DFT results

- the reaction CoCp(CO)2* → Co(cyclo[CCHCHCHCH])(CO)2* + H* on Co/Si-terminated CoSi(100) precovered with 1.9 (Cp) per nm², 1.56 nm² cell: r2SCAN+rVV10//rev-vdW-DF2 (remark: the same calculation in rev-vdW-DF2 missed its lab check on clean surfaces' barriers; the energy of spin polarization is rev-vdW-DF2's; an adsorbed state may be short-lived; the slab's lower magnetic state isn't used) ETS − EIS, with the adsorbed reactant as initial state 0.33 eV